First-principles data

When the reaction Cu(P(CH3)3)* → Cu* + P(CH3)3* on Al/Cu-terminated η2-CuAl(001) (axes b < c < a) is calculated with r²SCAN+rVV10//rev-vdW-DF2 (remark: the same calculation in rev-vdW-DF2 missed its lab check), the activation barrier relative to the adsorbed reactant is 0.99 eV.
We ran optB88-vdW//rev-vdW-DF2 on SiH2Cl2* → SiHCl2* + H* on CsCl-type RuSi(110), Ru/Si termination, 16.5 Ru per nm² precoverage (cell cross-section 0.97 nm^2) (remark: the same calculation in rev-vdW-DF2 missed its lab check on clean surfaces' barriers; the surface itself rearranges; the program warned about an electronic state; no saddle was found on the path; it binds differently on the clean surface; further bonds break past the saddle) and found that its change in peak energy of the proposed reaction pathway from the clean surface, both referenced to the gas phase is 0.54 eV.
We ran HSE06 on r²SCAN geometries on an O atom (bonded to 4 In; 3.07 Å from the defect) at an O vacancy (charge 0; the missing O was bonded to 3 In and 1 Ga; nearest metals In at 1.5 Å, In at 2.4 Å, Ga at 2.5 Å, In at 2.6 Å and In at 2.8 Å) in amorphous indium gallium oxide with an atomic In:Ga ratio of 3:1 (remark: such values missed their lab check; a learned potential made the glass; it may ionize in a larger cell; includes a lasting rearrangement of the glass) and found that its ¹⁷O C_Q is 2.92 MHz.
When the gas-phase formation of TaH3F2 and HF from TaH2F3 and H2 by protonolysis is calculated with ωB97M-V//ωB97X-D3(BJ) (remark: this method missed its lab check on activation energies; the saddle lies below the separated products), the activation enthalpy ΔH‡ at 298 K for the singlet pathway from isolated reactants is 136.8 kJ/mol.
We ran r²SCAN-D4/SMD//B3LYP-D4 with no outer waters on the aqueous conversion of [Cu(H2PO2)(H2O)2] (distorted T-shaped, singlet, ligand bound by 1 O) to [Cu(H2PO2)(H2O)] (linear, singlet, ligand bound by 1 O) (balanced by liquid water; ligand, in any protonation state: hypophosphite) (remark: not checked against measurements) and found that its standard Gibbs energy change at 25 °C is 2.8 kJ/mol.
We ran rev-vdW-DF2 on inward diffusion of C on Si/Ti-terminated TiSi2 (C54) (131) (with a < b < c, C at 1.4 atoms/nm², initial state the most stable surface site, final state the most stable site at most 2.15 Å beneath the surface) (remark: not checked against measurements; the highest saddle may be that of a move along the surface; rough, as the saddle is mainly a motion of other atoms; the saddle leads to a state with a displaced host atom) and found that its zero-point energy correction to the barrier is -0.02 eV and its pre-exponential factor k_0 of the rate coefficient at 300 °C is 5.7e+12 s⁻¹.
When an O atom (bonded to 3 In and 1 Ga at 2.08 to 2.24 Å) in amorphous phase of In-Ga-Zn-O with 3:2:1 cation stoichiometry (melt-quench model no. 8, without defects) is calculated with r²SCAN with semicore states (remark: such values missed their lab check; a learned potential made the glass; the sign means little, as η is near 1), the ¹⁷O C_Q is -2.40 MHz.
We ran r²SCAN + T-matrix and Boltzmann transport on substitutional K on the Si site (KSi) in 4H-carborundum (orientation-averaged, quasicubic silicon position in the 4H lattice, net charge +1, 2 unpaired e⁻, free-carrier scattering not included) (remark: this method missed its lab check on dopants that give free carriers; the defect's scattering is probably a little low; leaves out scattering by the defect's spin or reorientation; rough, as it's largely extrapolated to long waves) and found that its k_L (300 K, defect conc. 1e21 cm⁻³) is 57.4 W/mK.
We ran r2SCAN on P on Si's site next to P on Si's site in Si2N2O (Cmc21) (charge -2, atom: N with 1 P at 1.53 Å and 1 Si at 1.65 Å, 1.5 Å from the defect) and found that its N Bader charge q (ground state) is -2.13 e and its Δq_Bader(N) relative to the pristine bulk is 0.18 e.
When the band of the antisymmetric deformation of CH3 bonded to N (mixed with the umbrella of CH3 bonded to N; the higher in wavenumber of 2 such; 2 modes per cell) at the reacting site after the step SiMe3(NMe2) → SiMe3* + NMe2* on bare monoclinic ZrO2(-111) (1.3 nm² cell) is calculated with PBEsol (remark: not checked against measurements; the product may have lower forms; rough, from few k-points), the in-plane IR intensity per cell (x + y) is 13 km/mol.
We ran harmonic transition-state theory on rev-vdW-DF2 on SiHCl3* dissociation to SiHCl2* + Cl* over Si-precovered, Si-terminated NbSi2(10-12) (13.7 adatoms/nm²) (cell cross-section 1.53 nm^2) (remark: this method missed its lab check on clean surfaces' barriers; the layer has a lower arrangement that the search missed) and found that its log₁₀ of the forward rate constant k_f (s⁻¹) at 200 °C is 3.8, its log₁₀ of the forward rate constant k_f (s⁻¹) at 300 °C is 5.3, its log₁₀ of the forward rate constant k_f (s⁻¹) at 400 °C is 6.3 and its log10 of the reactive sticking coefficient at 300 °C is -6.7.
We ran r²SCAN ΔSCF on r²SCAN+rVV10 geometries on a surface Rh atom (bonded to 9 Rh, and to N of the adsorbate; 0.1 Å above the adsorbate-free surface's top heavy atom) beside intact adsorbed tBuNH2 on adsorbate-free Rh (111) facet (surface concentration Γ = 1.01 nm⁻²) (remark: its lab check passed, but had no case like this) and found that its BE(Rh 3d5/2) relative to the Fermi edge with single-line experimental calibration is 307.14 eV, its XPS chemical shift of Rh 3d5/2 from the substrate component is -0.08 eV, its initial-state contribution to the Rh 3d5/2 core-level shift relative to the substrate peak is -0.24 eV and its ΔBE_final(Rh 3d5/2) vs. substrate peak is 0.16 eV.
We ran HSE06 on interstitial H in rhombohedral Bi2Se3 (R-3m) and found that its minimum H–Se interatomic distance in charge state +1 is 1.48 Å.
When a H–Ba defect pair (H_i–Ba_Hf) in m-hafnium dioxide (net magnetization 0 μB (q = +1), 1 μB (q = 0)) is calculated with HISS (remark: a lower electronic state was found; one charge is never the lowest (negative U); the host also self-traps holes; such values missed their lab check), the vertical photoionisation energy for hole release from charge state +1 is 6.48 eV.
We ran HISS on near-interface Sn_Ga in a-SiO2/a-InGaZnO4 (model 2) (3.9 Å from interface 1 in a-InGaZnO4, coordinated by 4 O) (remark: one site in one model; shallow levels aren't counted) and found that its lowest-formation-energy charge state across the whole amorphous InGaZnO4 band gap is 1 e.
When the reaction Al(acac)Cl* → Al(acac)* + Cl* on Al/Ru-terminated RuAl(110) (acac: acetylacetonate) is calculated with RPBE//rev-vdW-DF2 (remark: the top lies below the separated reactants or products), the activation barrier relative to the adsorbed reactant is -0.52 eV.
We ran r²SCAN+rVV10//rev-vdW-DF2 on the reaction Ni(Cp)* + H* → Ni* + CpH* on Al-terminated NiAl(100) (remark: the same calculation in rev-vdW-DF2 missed its lab check; the saddle is only one stage's, and another may be higher; DFT didn't follow the whole path) and found that its reaction barrier referenced to the separately adsorbed reactants is 1.92 eV.
We ran RPBE on an ordered alloy with Hf on 1 of 16 Mo sites in Mo (Im-3m) (neutral Mo15Hf cell of symmetry Pm-3m, in tension along [100], other stresses relaxed) (remark: not checked against measurements; earlier instabilities weren't tested) and found that its ideal strength in tension (first peak of the true stress vs. strain curve) is 25.2 GPa, its ε_eng at peak tensile stress is 12.5 % and its ideal tensile strength change (σ_alloy − σ_host)/σ_host is -7.9 %.
When the reaction O-SiMe2Cl* + H2O → O-SiMe2(OH)* + HCl (co-reactant's ligand exchange; following O-H* + SiMe2Cl2 → O-SiMe2Cl* + HCl; the grafted Si is bonded to one O of the surface) on amorphous SiO2 with a surface OH density of 4.1 nm⁻² (slab area 1.45 nm² per cell) is calculated with transition-state theory on HSE06-D3(BJ)//r²SCAN+rVV10 with a ωB97M-V cluster correction (remark: r2SCAN+rVV10 missed its lab check on barriers; one patch of a glass that a learned potential made), the log_10 k(300 °C) for barrier crossing by the adsorbed reactant (k in s⁻¹) is 1.0 and the log_10 k(400 °C) for barrier crossing by the adsorbed reactant (k in s⁻¹) is 2.2.
When vanadium in an interstitial position paired with a substitutional Au dopant in diamond cubic elemental silicon (Fd-3m, no. 227) (net magnetization 2 μB (q = 0), 3 μB (q = -1)) is calculated with HISS + one-dimensional multiphonon theory with HSE06 coupling (remark: other routes probably dominate; such values missed their lab check badly, and real capture can be far faster), the direct multiphonon electron capture cross-section at 300 K, charge state 0 is 1.1e-19 cm².
We ran optB88-vdW on rev-vdW-DF2 geometries on an ordered monolayer of the carboxylic acid C12H22O2 (R-COOH → RCOO* + H*, R = undec-10-enyl, H* on a surface anion) on pristine GaN(10-10) (areal density 2.43 nm⁻², 2-molecule supercell) (remark: not checked against measurements) and found that its ΔE_rxn per molecule (vs uncoated surface + gas, negative if favourable) is -4.57 eV.
When a hydroxyl's O at interstitial H (charge -1; with two electrons trapped on metals) in amorphous In-Zn oxide (In:Zn = 1:2) is calculated with r²SCAN ΔSCF (remark: a learned potential made the glass; without the cell's charged background, about 0.2 eV higher per unit of positive charge; most sites may ionize in a larger cell; most sites include a lasting rearrangement of the glass; most sites are probably less stable than at charge +1), the mean O 1s binding energy of 29 sites minus that of all O atoms in the defect-free film is 1.31 eV, the ΔBE(O 1s) relative to the O mean in the defect-free film (min of 29 sites) is 0.55 eV, the XPS binding-energy shift of O 1s from the oxygen average in the defect-free film (highest value among 29 sites) is 2.10 eV, the ΔBE(O 1s) vs. the defect-free film's O mean, avg. of the 5 sites bonded to 2 In + 1 Zn is 1.15 eV, the ΔBE(O 1s) vs. the defect-free film's O mean, avg. of the 4 sites bonded to 1 In + 1 Zn is 1.06 eV and the ΔBE(O 1s) vs. the defect-free film's O mean, avg. of the 8 sites bonded to 1 In + 2 Zn is 1.43 eV.
When a surface Al atom (bonded to 3 O, and to N of the adsorbate; 0.3 Å above the adsorbate-free surface's top heavy atom) beside intact adsorbed HNEtMe on bare α-Al2O3(0001) (coverage 0.73 per nm²) is calculated with PBEsol ΔSCF on r²SCAN+rVV10 geometries, the XPS chemical shift of Al 2p3/2 from the substrate component is -0.36 eV.
When a F–F defect pair (FO–FO) in ordered Hf0.5Zr0.5O2 (Pc, no. 7) (polar orthorhombic phase, Hf and Zr in alternate (001) planes, charge +1, spin 1/2, on the O site with 1 Hf and 2 Zr at a mean 2.11 Å and the O site with 2 Hf and 1 Zr at a mean 2.11 Å, about C1 symmetry, nucleus: Hf with 7 O at 2.06 to 2.32 Å, 3.27 Å from the atom with the most spin) is calculated with HSE06 (remark: this charge is never the stable one), the site spin magnetisation (Voronoi-cell integration) is 0.059 electrons, the local p-channel spin population (PAW-sphere projection) is 0.001 electrons and the d-projected spin magnetization within the atom's PAW sphere is 0.050 electrons.